At the HSE12s level, a ZrCu2Zn(110) slab [Fm-3m] (8.7 Å thin film) (remark: doubtful: it includes the strain energy of another functional's geometry) shows a surface energy of 1.78 J m-2.
According to r²SCAN, an ordered Si0.5Sn0.5(100) slab [C2] (hydrogen-terminated film, 13.2 Å thick) has a conduction band minimum below the vacuum level of 3.49 eV.